Simulation summary

| Crystal | Symmetry | Theory | Elastic constant C44 [GPa] | Poisson's ratio ν_H in the Hill approximation | Isotropic aggregate V_P [km/s] | Polycrystalline transverse sound velocity [km/s] | Debye characteristic temperature from elastic data [K] |
|---|---|---|---|---|---|---|---|
| hexagonal ZrSiC2 | #186 | PET-OMat-S (machine-learned potential) | 25.79 | 0.344 | 7.134 | 3.474 | 487.3 |